Simulation summary

When CoGa8Hf2 (P4/mmm) is calculated with r²SCAN, the density is 9.15 g/cm³, the energy above competing phases is 11 meV/atom, the cohesive energy is 4.01 eV/atom and the states at Fermi level is 0.36 per eV per atom.
When AsPtY (P63/mmc) is calculated with r²SCAN, the density is 9.84 g/cm³, the energy above competing phases is -28 meV/atom, the cohesive energy is 5.60 eV/atom and the states at Fermi level is 0.23 per eV per atom.
We ran r²SCAN on W7Mo2Ge (P4/nmm) and found that its density is 16.39 g/cm³, its energy above competing phases is 34 meV/atom, its cohesive energy is 7.10 eV/atom and its states at Fermi level is 0.34 per eV per atom.
When Rb3S4Ta (I-43m) is calculated with r2SCAN+rVV10, the density is 3.71 g/cm³, the energy above competing phases is 54 meV/atom and the cohesive energy is 4.34 eV/atom.
We ran GGA-PBE on Ba2In3La7O3 (Cmmm) and found that its density is 6.52 g/cm³, its cohesive energy is 4.67 eV/atom and its states at Fermi level is 0.57 per eV per atom.
We ran r²SCAN on Rb2PdCd6 (C2/m) and found that its density is 4.95 g/cm³, its energy above competing phases is 61 meV/atom, its cohesive energy is 1.45 eV/atom and its states at Fermi level is 0.39 per eV per atom.
When CoCuGe (P4/nmm) is calculated with r²SCAN, the density is 8.41 g/cm³, the energy above competing phases is 109 meV/atom, the cohesive energy is 4.13 eV/atom and the states at Fermi level is 0.31 per eV per atom.
We ran r²SCAN on AlInS3 (C2/m) and found that its density is 3.64 g/cm³ and its cohesive energy is 3.97 eV/atom.
When Ba2CdF6 (Immm) is calculated with r²SCAN, the density is 5.33 g/cm³ and the cohesive energy is 4.72 eV/atom.
When tetragonal Mo5Si3 (I4/mcm) is calculated with r2SCAN+rVV10, the density is 8.28 g/cm³, the energy above competing phases is -26 meV/atom, the cohesive energy is 5.97 eV/atom and the states at Fermi level is 0.49 per eV per atom. Experimentally, Mo5Si3 (I4/mcm) has a density of 8.24 g/cm³ (tetragonal).
We ran r2SCAN+rVV10 on Br2F4Pb3 (I4/mmm) and found that its density is 7.78 g/cm³, its energy above competing phases is 9 meV/atom and its cohesive energy is 3.84 eV/atom.
We ran GGA-PBEsol on B1 thorium monocarbide and found that its density is 10.92 g/cm³ and its states at Fermi level is 0.55 per eV per atom. As measured, it has a density of 10.6 g/cm³ (cubic, 298 K).
When B2Ir2Zn (I4/mmm) is calculated with r²SCAN, the density is 13.54 g/cm³, the energy above competing phases is 97 meV/atom, the cohesive energy is 5.85 eV/atom and the states at Fermi level is 0.08 per eV per atom.
We ran r²SCAN on rubidium magnesium fluoride (P63/mmc) and found that its density is 3.49 g/cm³, its energy above competing phases is 84 meV/atom and its cohesive energy is 4.48 eV/atom.
When ThCl4 (I41/amd) is calculated with r2SCAN+rVV10, the density is 4.60 g/cm³, the energy above competing phases is 14 meV/atom and the cohesive energy is 4.89 eV/atom. In the lab, ThCl4 (I41/amd) shows a density of 4.59 g/cm³ (tetragonal) and a cohesive energy of 4.75 eV per atom (heats of formation).
When Cl6Li2Pd (P-1) is calculated with r2SCAN+rVV10, the density is 2.90 g/cm³ and the cohesive energy is 3.02 eV/atom.